## tetragonal Ga₄Pr₉ (110) surface in I4/m, top layer half a layer of Ga, then Pr and Pr
r2SCAN results
work function: 2.93 eV

## monoclinic Ba₂PdP₂O₈ (201̄) surface in C2/m, top layer Ba, then O
r2SCAN results
surface energy: 0.57 J/m²

## monoclinic Co₂Sr₂O₅ (010) surface in Cc, top layer 2 O, then O, from the bulk band edges
HSE06 results
ionization potential: 6.30 eV

## orthorhombic MgCa₄Si₂N₆ in Fddd, magnesium-site aluminum, Δμ at the growth limit of lowest defect ΔH_f
r2SCAN with HSE06 band edges results
formation energy with Fermi level in mid gap: 0.90 eV

## orthorhombic Mg₂OSe (010) surface in Pmmn, top layer Mg₂OSe, then Mg₂OSe, from the bulk band edges
HSE06 results
electron affinity: 1.46 eV

## orthorhombic ZnCd₂O₃ in Imm2, cadmium-site indium
HSE06 results
remark: further charges may be stable
transition level above valence band (+1/0): 1.25 eV
transition level below conduction band (+1/0): 0.01 eV

## In3GaP4 in P-43m, (210) surface, ending in half a plane of InGa over P, from the bulk band edges
HSE06 results
ionization potential: 5.38 eV

## monoclinic Cu₂CoSc₈ (010) surface in C2/m, top layer Cu2CoSc8, then Cu2CoSc8
r2SCAN results
work function: 3.48 eV